Simulation summary

hafnium tritelluride in P21/m, no. 11 was studied in r²SCAN+rVV10, where its density equals 8.00 g/cm³, its energy above competing phases equals 13 meV/atom, its cohesive energy equals 4.28 eV/atom and its states at Fermi level equals 0.30 per eV per atom.

Within r²SCAN+rVV10, Cs3S4V in Pnma, no. 62 is found to have a density of 3.58 g/cm³, an energy above competing phases of -103 meV/atom and a cohesive energy of 3.90 eV/atom.